[HSE] CdRh2Ba [R-3m] (remark: doubtful): average band velocity magnitude at E_F = 5.439 10⁵ m/s
[M06] SrAl2C2 [P-3m1], -1% biaxial strain in the (0001) plane: calculated band gap E_g = 1.90 eV